Calculated properties

rev-vdW-DF2 predicts that NiCp adsorbed on Al/Ni-terminated NiAl(110) (remark: this method missed its lab check) has a formation energy (reference species: Ni(s), CH4(g), H2(g)) of 4.96 eV.
GGA-PBEsol predicts that interstitial He in β-SiC (most stable configuration on the diffusion path) (remark: not checked against measurements) has a V_rel (q = 0) of 3.7 Å3.
transition-state theory on HSE06-D3(BJ)//r2SCAN+rVV10 gives the reaction Ru(tmm)(CO)3 → Ru(tmm)(CO)2* + CO (Ru(tmm)(CO)3 = tricarbonyl(trimethylenemethane)ruthenium) at a full inhibitor layer of 1,2,4-triazole (bound by triazole + OH* → C2H2N3* + H2O; 3.4 per nm²), less one molecule per cell, on a-SiO2 slab with 4.1 surface OH per nm² (1.45 nm² surface unit cell, gas-phase pressure of 10 Pa) (remark: not checked against measurements; one patch of a glass that a learned potential made; the slab has a lower form; with estimated vibrations) a log10 of the net turnover frequency in s⁻¹ at 150 °C, neglecting competing reactions of -17.4, a log10 of the net turnover frequency in s⁻¹ at 250 °C, neglecting competing reactions of -14.4 and a log10 of the net turnover frequency in s⁻¹ at 350 °C, neglecting competing reactions of -12.4.
HSE06-D3//r2SCAN+rVV10 gives H2O2 adsorbed on Si(100)-(2×1), with one H on each dimer atom (coverage 0.85 per nm², reacted: split into O (on Si) and OH2 (unbound), 1 O-O and 1 O-H bonds opened and 1 O-H bond formed) (remark: not checked against measurements; other products may be lower) a reactive adsorption energy from the gas (negative if exothermic) of -5.24 eV.
r2SCAN ΔSCF predicts that a Ga atom (neighbours O at 1.81, 1.83 and 1.92 Å; H at 1.60 Å; nearest metal Ga at 3.06 Å; 1.6 Å from the defect) at an O vacancy holding two H (charge +2; as one H on metal and a hydroxyl; the missing O was bonded to 2 In and 2 Ga; nearest metals Ga at 2.0 Å, In at 2.2 Å, Ga at 2.2 Å, In at 2.7 Å and Ga at 3.4 Å) in a-InGaO (In:Ga = 3:1) (remark: not checked against measurements; a learned potential made the glass; without the cell's charged background, about 0.2 eV higher per unit of positive charge) has a core-electron binding energy shift ΔCEBE of Ga 2p from the Ga mean in the defect-free film of 0.52 eV.
ωB97X-D3(BJ) predicts that gaseous WF3(NH2) (name: amidotrifluorotungsten) has a max. bond angle F-W-N of 180 deg.
PBEsol on rescaled r2SCAN geometries predicts that a free-standing 0.63 nm diameter [10-10] nanowire of MoP [P-6m2] (12 atoms per repeat, as Mo6P6) (remark: partly reconstructed from the ideal cut) has an electronic density of states at the Fermi energy, N(E_F) of 0.406 states/(eV atom).
HSE06 on r2SCAN geometries gives an O atom (neighbours Zn at 1.90 Å (which has 4 O), Zn at 1.99 Å (4 O), In at 2.16 Å (6 O); 3.13 Å from the defect) at interstitial H (charge -1; as H on metal; nearest metals Zn at 1.7 Å, In at 1.9 Å, Zn at 2.5 Å, In at 2.9 Å and Zn at 3.2 Å) in amorphous In-Ga-Zn oxide (In:Ga:Zn = 1:1:4) (remark: such values missed their lab check; a learned potential made the glass; usually not the lowest form at this charge; the sign means little, as η is near 1) an oxygen-17 quadrupolar coupling C_Q of 4.80 MHz and an asymmetry parameter of the nuclear quadrupole interaction of 0.95.
LDA predicts that the polar Pca2₁ phase of ZrO2 with 6.25 cat.% Ti (uniform cation-plane-crossing switching path through Pbcm (oxygen crosses), (111) film, ε_biax = -2%, one quasirandom Zr30Ti2O64 cell) (remark: not checked against measurements) has a switching barrier E_b of 99.0 meV per formula unit, an energy difference between the reversed and initial states at fixed dopant positions of -3.2 meV per formula unit and a ½ΔP on switching, c-axis component of 64.3 μC/cm2.
r²SCAN gives an In atom (bonded to 6 O; 2.56 Å from the defect) at an O vacancy (charge +2; the missing O was bonded to 3 In and 1 Zn; nearest metals In at 2.2 Å, In at 2.6 Å, Zn at 2.7 Å, In at 2.7 Å and In at 3.3 Å) in amorphous mixed oxide of indium, gallium and zinc in the atomic proportions 2:1:1 (remark: such values missed their lab check, which had only other elements; a learned potential made the glass; includes a lasting rearrangement of the glass) a quadrupole coupling constant C_Q of ¹¹⁵In of 257 MHz and an asymmetry parameter of the nuclear quadrupole interaction of 0.75.
HSE06 on r2SCAN geometries predicts that an O atom (bonded to 3 In at 2.02 to 2.14 Å) in a-InGaO (In:Ga = 2:1) (quenched, defect-free, sample ID 2) (remark: such values missed their lab check; a learned potential made the glass) has an oxygen-17 quadrupolar coupling C_Q of 6.51 MHz.
r2SCAN+rVV10 gives the reaction Si-Si + H2 → Si-H + H-Si of one molecule with one Si-Si bond in hydrogenated amorphous silicon carbide (SiC:H) with 42% H (modelled as Si40C44H60) (at one 2.41 Å bond picked as typical, with the attacked Si bonded to 3 C and 1 Si, and the leaving Si to 3 C and 1 Si at angles of 100°, 104° and 118° to the bond, with the molecule beside it, before it reacts) (remark: the glass is a bond-switching model; other bonds change too; the molecule is no longer intact at the start) a r(Si_attacked···Si_leaving) of 2.64 Å, a distance from the molecule-derived attacking H to the attacked Si site of 1.51 Å, a r(attacking H···transferred H) of 2.00 Å and an internuclear distance r from the migrating H to the leaving-group Si of 1.51 Å.
r2SCAN ΔSCF on r2SCAN+rVV10 geometries predicts that an N atom (bonded to O, and to 2 Si and Co of the surface) of intact adsorbed NO on adsorbate-free CoSi2(111) cut to expose an intact Si-Co-Si sandwich layer (at a coverage of 0.91/nm²) (remark: its lab check passed, but had no case like this) has a N 1s binding energy (referenced to the Fermi level, calibrated to one measured line) of 398.93 eV.
r²SCAN predicts that the fcc Rh(111) – a-TaN – fcc Rh(111) junction, a-TaN melt-quenched and about 15 Å thick (most stable of 3 small sampled cells, bottom-to-top order, close-packed rows aligned, the two electrodes aligned) (remark: this method missed its lab check; a learned potential made the glass; it has moments that may be an artifact) has a rigid W_sep at the weakest rigid cut of 3.50 J m⁻², a relaxed work of separation at the weakest rigid cut of 3.30 J m⁻², a rigid W_sep of the interface between lower Rh and TaN of 5.80 J m⁻² and an unrelaxed work of separation of the TaN/upper Rh interface of 6.11 J m⁻².
harmonic transition-state theory on rev-vdW-DF2 gives cyclo[CH2CH2CH2CH2CHCH]* → cyclo[CH2CH2CH2CHCHCH]* + H* on Ru(0001) (remark: this method missed its lab check on barriers) a base-10 logarithm of the forward reaction rate constant in s⁻¹ at 200 °C of 12.8, a base-10 logarithm of the forward reaction rate constant in s⁻¹ at 300 °C of 12.8, a base-10 logarithm of the forward reaction rate constant in s⁻¹ at 400 °C of 12.8, a log10(k_rev/s⁻¹) at 300 °C, per site at unit coverages of 6.4 and a log10 of the fraction of gas-phase collisions with the surface that lead to reaction at 300 °C of 0.0.
scalar-relativistic LDA predicts that an isolated pair of neutral N and Cd atoms (lowest electronic state found, classical scattering by the repulsive part of the potential, by centre-of-mass energy) (remark: not checked against measurements) has a momentum-transfer cross section at 100 eV of 2.70 Å², a momentum-transfer cross section at 300 eV of 1.58 Å², a momentum-transfer cross section at 1000 eV of 0.796 Å² and a momentum-transfer cross section at 3000 eV of 0.356 Å².